First-principles data

[PBEsol on HSE06 geometries] w-AlN, nearest-neighbor Ca_{Al}–Si_{Al} pair, charge +1, spin 1/2, about C1 symmetry, nucleus: Al with 4 N at 1.86 to 1.94 Å, 1.94 Å from the atom with the most spin (remark: the isotropic part lacks core polarization): isotropic ²⁷Al hyperfine coupling a = -15.3 MHz, axial ²⁷Al hyperfine coupling b (A∥ = a + 2b) = 0.66 MHz
[DFT-HSE06] interstitial O near the Ge(001)/GeO2 interface, 1.2 Å into Ge from interface 1, 2 Ge bonds at q = 0, 2 Ge bonds at q = -2 (remark: one site in one model; a metastable level; its rebonding leaves an atom further out short of a bond; not converged with the cell's size; its depth differs with its charge; this method missed its lab check): mass-weighted displacement ΔQ between the charge states (-1/-2) = 5.7 amu^½ Å
[optB88-vdW//rev-vdW-DF2] reaction Rh(CH2CHCH2)* → Rh* + CH2CHCH2* on Al/Rh-terminated RhAl(110) precovered with 3.0 Cl per nm², 1.01 nm² of surface per periodic cell (remark: the same calculation in rev-vdW-DF2 missed its lab check on clean surfaces' barriers; DFT didn't follow the whole path): reverse activation barrier from the separately adsorbed products = 0.83 eV, energy of the transition state less that on the clean surface, both relative to the gas = 0.00 eV
[DFT-HSE06] α-Al2O3, nearest-neighbor F_{O}–La_{Al} pair, charge 0, spin 1/2, about C1 symmetry, nucleus: O with 4 Al at 1.87 to 2.01 Å, 2.01 Å from the atom with the most spin (remark: this charge is never the stable one): net p spin on the atom (in its PAW sphere) = 0.018 electrons
[DFT-PBEsol] Br at the coincidence interface of Cu(111) with N-terminated TiN(111), one solute atom per 0.66 nm², matched at 4:3 surface cells, rotated by 30°, TiN strained by -2.4% and -2.4% (remark: the same calculation in r2SCAN missed its lab check; an idealized interface, with no sites tried inside the TiN): Rice-Wang change in the work of separation per solute atom (negative if embrittling) (solute on the TiN fracture surface) = -3.18 eV
[HSE06//r²SCAN+rVV10] slab of GaN(0001) passivated with NH2 on ¾ of its uppermost Ga atoms and NH3 on the remaining ¼, after one-for-one replacement of NH2 by Br to a coverage of 2.9 Br/nm², reaction NH2(surface) + 1/2 Br2(g) → Br(surface) + 1/2 N2(g) + H2(g), simulation cell with a 1.05 nm² cross-section parallel to the surface (remark: not checked against measurements; a rebuilt layer, which a real surface needn't reach; the polar slab has an unscreened field): mean reaction energy (from zero up to this coverage) = -0.63 eV
[LAK on r²SCAN geometries] amorphous In-Ga-Zn-O (In:Ga:Zn = 3:2:1), O atom (bonded to 2 Ga and 1 Zn; 3.32 Å from the defect) at an O vacancy (charge +2; the missing O was bonded to 2 In, 1 Ga and 1 Zn; nearest metals Ga at 2.0 Å, In at 2.1 Å, Zn at 2.2 Å, In at 2.2 Å and In at 3.4 Å) (remark: such values missed their lab check; a learned potential made the glass): quadrupole coupling C_Q of ¹⁷O = 5.27 MHz
[DFT-r2SCAN] zircon-type HfSiO4, nearest-neighbor B_{Si}–F_{O} pair, global-minimum configuration found for each charge state (remark: the pair may not be bound; not checked against measurements): lowest principal value of the elastic dipole (positive if it expands the crystal) (charge -2, Fermi level at the valence band top) = -2.5 eV, middle principal value of the elastic dipole (positive if it expands the crystal) (charge -2, Fermi level at the valence band top) = 0.6 eV, highest principal value of the elastic dipole (positive if it expands the crystal) (charge -2, Fermi level at the valence band top) = 7.4 eV
[r²SCAN+rVV10] amorphous phase of Hf2Si2O5N2, reaction Si-O + H2 → Si-H + H-O of one molecule with one Si-O bond, arithmetic mean across 3 typical bonds (remark: this method missed its lab check on reaction energies; a learned potential made the glass; the search is unsure in glasses with a metal; at some sites the attacked bond doesn't fully break): reaction energy (from the free gas and the empty glass, negative if favourable) = 1.61 eV
[r²SCAN+rVV10] bare Mo(110), band of the skeletal bend at CH bonded to two C and O (mixed with the rock of CH3 bonded to C; one mode per cell) at the reacting site after the step AlMe2(OiPr) → AlMe(OiPr)* + Me*, 1.1 nm² cell (remark: such values missed their lab check in r2SCAN+rVV10; the product may have lower forms): harmonic wavenumber = 386 cm-1, harmonic wavenumber with D in place of H = 332 cm-1
[r²SCAN+rVV10] 2-atom Fe cluster on hydroxylated monoclinic HfO2(-111), with 2.3 terminal OH and 2.3 bridging OH per nm², minimum-energy configuration found, non-reacted with the surface (remark: this method missed its lab check): binding energy per atom against isolated adatoms (positive if bound) = 0.43 eV, energy to detach one atom as an isolated adatom = 0.87 eV, energy per atom relative to the bulk metal = 2.36 eV, binding energy per atom against free atoms (positive if bound) = 2.52 eV
[PBEsol on HSE06 geometries] m-ZrO2, nearest-neighbor Y_{Zr}–H_{i} pair, charge +1, spin 1/2, about C1 symmetry, nucleus: Zr with 7 O at 2.08 to 2.19 Å, 2.08 Å from the atom with the most spin (remark: a lower, rearranged state exists): quadrupole coupling eQVzz/h of ⁹¹Zr = -31.8 MHz, net spin on the atom (in its Voronoi cell) = -0.013 electrons